Crystal & System & Theory & Remark & Site-projected s spin magnetisation (PAW sphere) [electrons] & Atomic p spin population (PAW sphere) [electrons] & n$_d$↑ − n$_d$↓ in the atom's PAW sphere [electrons] \\
\hline
amorphous InGaZnO$_4$ with a low mass density of 4.75 g cm⁻³ & In atom (neighbours O at 2.09, 2.19, 2.21, 2.32, 2.34 and 2.37 Å; nearest metal Ga at 3.02 Å; 4.75 Å from the defect) at an O vacancy holding one H (charge 0; as H on metal; the missing O was bonded to 2 In, 1 Ga and 1 Zn; nearest metals In at 1.9 Å, In at 2.5 Å, Zn at 2.6 Å, Ga at 2.9 Å and Zn at 3.4 Å) & r²SCAN & a learned potential made the glass; it may ionize in a larger cell; this form is never the stable one in HSE06 & 0.006 & 0.001 & 0.000 \\